compound & space group & case & theory & defect formation enthalpy ΔH$_{f}$ [eV] \\
\hline
ZrHfGe$_{2}$As$_{2}$ & No. 99 & Vac$_{As}$ (q = 0) (5-fold site), vs. pure elements, 24 atoms/cell & PBEsol & 2.64 \\